First-principles data

ωB97X-D3(BJ) gives an intermediate of the gas-phase protolysis GeCl(NH2)3 + NH3 → Ge(NH2)4 + HCl (singlet, whose only reacting bonds are the old H-N and the new Ge-N) a ΔS(298 K, 1 bar) relative to separated reactants of -157.5 J/(mol K) and a total Hirshfeld charge of the reactant 1 fragment of -0.29 e.
ωB97X-D3(BJ) gives the product adduct in the gas-phase ligand-exchange reaction of BHBr2 with AlH3 to give BH2Br and AlH2Br (S = 0) a ΔS(298 K, 1 bar) relative to separated reactants of -136.2 J/(mol K), a boron–aluminum interatomic distance for the additional bond joining the reactants of 2.43 Å, a Mayer bond order (MBO) of the additional B–Al bond linking the reactants of 0.22, a boron–hydrogen interatomic distance for the additional bond joining the reactants of 1.27 Å, a Mayer bond order (MBO) of the additional B–H bond linking the reactants of 0.56 and a bromine–aluminum interatomic distance for the additional bond joining the reactants of 2.35 Å.